| formula | space group | system | functional | result |
|---|---|---|---|---|
| LaYAl2 | Amm2 | - | r2SCAN meta-GGA | ρ(300 K) 91.6 uOhm cm |
| rock-salt SrS | Fm-3m | - | r2SCAN meta-GGA | average κL at 300 K 13.31 W/m-K; κl,avg (300 K, no isotope scattering) 13.42 W/m-K |
| Ta₃Ir₆CuAu₂ | Immm, orthorhombic | - | r2SCAN meta-GGA | mean atomic volume 15.2 A^3/atom |
| BaSrPF | P4/nmm | - | r2SCAN meta-GGA | ΔHf -2.22 eV per atom |
| NbPdAl | I4mm | - | r2SCAN meta-GGA | resistivity–mean free path product in the basal plane 13.90 10⁻¹⁶ Ω m²; c-axis resistivity–mean free path product 28.88 10⁻¹⁶ Ω m² |
| VIr | P2₁/m, monoclinic | in the unit cell of NbIr | HSEsol | DOS within ~0.2 eV of EF 0.658 states/eV per atom; average vF 4.146 10⁵ m/s |
| RbCa₂O₆At | R3̄, rhombohedral | - | DFT (PBEsol) | conduction-band effective mass 0.70 m0 |
| Y₂InGa | Amm2, orthorhombic | - | DFT (PBEsol) | ρ(300 K) 43.9 uOhm cm |